Q: What does PET-OMAD-S (machine-learned potential) give for orthorhombic GaAg7 (space group #69)?
A: The ΔHf is -0.02 eV atom⁻¹.